Calculated properties

N3Nb2Ta (Amm2), under uniaxial strain of +1.5% in the [010] direction by PBEsol → D(E) averaged from about 0.2 eV below to about 0.2 eV above E_F 0.086 states/eV per atom, energy difference ΔE with respect to the unstrained lattice 3.744 meV atom⁻¹, uniaxial stress (tension positive) 7.521 GPa
C2NbSi (P63mc) by SevenNet-0 (machine-learned potential) (remark: doubtful: it relaxed to a cell whose proportions differ from the given one's by over 8%) → shear modulus (VRH average) 58.96 GPa, VRH Young's modulus 160.0 GPa, second-order elastic constant C11 287.7 GPa, second-order elastic constant C12 143.1 GPa, second-order elastic constant C13 159.2 GPa, second-order elastic constant C33 203.2 GPa
AlB3P4 (P-43m), uniaxial [111] strain of +4.5%, laterally clamped by PW91 → conduction-band effective mass 0.35 m_0
μ-Co7Nb6, under biaxial strain of +1% in the (0001) plane by PBEsol → magnetic moment per atom 0.10 μB per atom